Calculated properties

- reaction Rh(EtCp)* + O* → Rh(cyclo[C(CHCH3)CHCHCHCH])* + OH* on Rh(211): rev-vdW-DF2 (remark: this method missed its lab check) ΔE‡ from the separately adsorbed reactants 1.15 eV
- Langmuir–Hinshelwood step N<sub>2</sub>H<sub>4</sub>* + F* → NH<sub>2</sub>NH* + HF* on the (110) surface of Mo precovered with 7.1 F per nm², supercell area of 1.12 nm²: optB88-vdW//rev-vdW-DF2 (remark: the same calculation in rev-vdW-DF2 missed its lab check on clean surfaces' barriers; the layer rearranges into a higher form than its reference, and a lower one may exist) ΔE‡ from the separately adsorbed reactants 0.81 eV, difference in gas-referenced transition-state energy between the covered and clean surfaces (covered − clean) 0.21 eV
- reaction Si<sub>2</sub>H<sub>6</sub>* + Br* → SiH<sub>3</sub>SiH<sub>2</sub>* + HBr* on Si-terminated tetragonal WSi<sub>2</sub>(112): RPBE//rev-vdW-DF2 (remark: a lower path, on which other bonds change too, may exist) ΔE‡ from the separately adsorbed reactants 1.51 eV
- surface reaction IrH(CO)<sub>3</sub>* + H* ⟶ Ir(CO)<sub>3</sub>* + H<sub>2</sub>* on the Al/Ir-terminated IrAl(110) slab: RPBE//rev-vdW-DF2 (remark: only an estimate, as no saddle converged) ΔE‡ from the separately adsorbed reactants 1.16 eV
- elementary step CH<sub>2</sub>CH* + O* → C<sub>2</sub>H<sub>2</sub>* + OH* on Ir(211): r2SCAN+rVV10//rev-vdW-DF2 (remark: the same calculation in rev-vdW-DF2 missed its lab check) ΔE‡ from the separately adsorbed reactants 2.02 eV
- reaction SiBr* + H* → HBr* + Si* on Si-terminated hexagonal MoSi2(10-11): RPBE//rev-vdW-DF2 ΔE‡ from the separately adsorbed reactants 1.71 eV
- elementary step CHCHCHCO* + O* → CCHCHCO* + OH* on Ru(0001): rev-vdW-DF2 (remark: this method missed its lab check) ΔE‡ from the separately adsorbed reactants 1.48 eV
- reaction Al(N(CH3)2)* + H* → Al* + HN(CH3)2* on Al-terminated RuAl(100): RPBE//rev-vdW-DF2 ΔE‡ from the separately adsorbed reactants 1.81 eV
- the reaction H2* + Cl* → HCl* + H* on Al/Sc-terminated Al3Sc(111): optB88-vdW//rev-vdW-DF2 (remark: the same calculation in rev-vdW-DF2 missed its lab check) ΔE‡ from the separately adsorbed reactants 1.40 eV
- reaction Ti(N(CH3)2)2Cl* + AlH(CH3)2Cl* → TiH(N(CH3)2)2Cl* + Al(CH3)2Cl* on Al-terminated Al3Ti(110): rev-vdW-DF2 (remark: this method missed its lab check; only an estimate, as no saddle converged) ΔE‡ from the separately adsorbed reactants 0.40 eV
- reaction Pt(acac)2* + H* → Pt(acac)* + Hacac* on Si-terminated PtSi(011) (axes b < a < c), Hacac: acetylacetone (enol), acac: acetylacetonate: optB88-vdW//rev-vdW-DF2 (remark: the same calculation in rev-vdW-DF2 missed its lab check; a much lower path may exist; DFT didn't follow the whole path) ΔE‡ from the separately adsorbed reactants 1.33 eV
- elementary step CH<sub>3</sub>NC* + O* → CH<sub>2</sub>NC* + OH* on Ni(111): r2SCAN+rVV10//rev-vdW-DF2 (remark: the same calculation in rev-vdW-DF2 missed its lab check) ΔE‡ from the separately adsorbed reactants 1.05 eV